| Formula | Space group | Theory | Remark | Result |
|---|---|---|---|---|
| Y4TeS2 | R-3m | r2SCAN+rVV10 | metallic, and in good metals electrons carry most of the heat | ratio of bulk modulus to shear modulus 1.79; longitudinal sound velocity 5.02 km s⁻¹; transverse wave speed c_T 2.84 km s⁻¹; average sound velocity 3.15 km s⁻¹; Θ_D 319 K; lower limit of lattice thermal conductivity 0.69 W/m·K |
| C12H16I3KMnO15 | P1 | r2SCAN+U+rVV10 | - | formation enthalpy -0.8 eV atom⁻¹ |
| Zr2IrPt | Amm2 | DFT-r2SCAN | - | electronic density of states N(E_F) with SO coupling 0.71 per eV per atom; atomisation energy per atom including spin-orbit effects 6.75 eV atom⁻¹ |
| KHg2AlBr4 | P1 | r2SCAN+rVV10 | - | electron occupation of the 3p subshell per potassium atom 6.0; centroid of the occupied K 3p PDOS (E_VBM = 0) -14.09 eV; electron occupation of the 5d subshell per mercury atom 10; centroid of the occupied Hg 5d PDOS (E_VBM = 0) -5.43 eV; electron occupation of the 3p subshell per aluminum atom 1.6; electron occupation of the 4p subshell per bromine atom 5.5 |
| Ti2MoGe2 | P4/mbm | DFT-r2SCAN | - | main component V_zz of the EFG tensor at Ti -1.68 ×10²¹ V/m²; EFG asymmetry (Ti) 0.84; modulus of the titanium nuclear quadrupole coupling e²Qq/h 10.0 MHz; max. NQR freq. (Ti) 1.98 MHz; main component V_zz of the EFG tensor at Mo 1.33 ×10²¹ V/m²; EFG asymmetry (Mo) 0.00 |
| Ti3VC2Sb2 | P3m1 | DFT-r2SCAN | - | shortest V–C distance 2.10 angstrom; shortest Ti–C distance 2.14 angstrom; shortest V–Sb distance 2.76 angstrom; shortest Ti–Sb distance 2.88 angstrom |
| Zr2Ni2Cu | P4/mbm | DFT-r2SCAN | - | hyperbolic bandwidth 0.00 eV; interband ε_2 averaged over 800–2500 nm 38 |
| Hf5Zn4In | P4/mmm | DFT-r2SCAN | - | electronic density of states N(E_F) with SO coupling 0.40 per eV per atom |
| SrPtAs | I41md | DFT-r2SCAN | - | intraband plasma frequency 3.64 eV; √⟨v_F²⟩ 5.70 ×10⁵ m/s; product of resistivity and mean free path 21.5 ×10⁻¹⁶ Ω m²; minimum plasma energy ħω_p 3.25 eV; max. plasma freq. 3.82 eV; ρ_0λ along the best axis 19.0 ×10⁻¹⁶ Ω m² |
| LiSr2CeTe4 | P2/m | DFT-HSE06 | - | calculated minimum direct band gap 1.63 eV |
| Ag6BiF12 | P-1 | DFT-r2SCAN | - | electron DOS mass m_de 7.3 m_0; effective density of states for electrons at T = 300 K 4.9e+20 cm⁻³; E(next same-spin CB) − E(lowest CB) 0.00 eV; m*_DOS,h 19 m_0; N_v at 300 K 2.1e+21 cm⁻³; splitting between the top valence band and the next same-spin band 0.00 eV |
| LiZrO(PO4) | C2/c | r2SCAN + spin-orbit coupling | - | spin splitting of the valence band 0.00 meV; valence-band spin-splitting constant 0.00 eV Å; conduction-band spin splitting 0.00 meV; CB spin-splitting coefficient α 0.00 eV Å |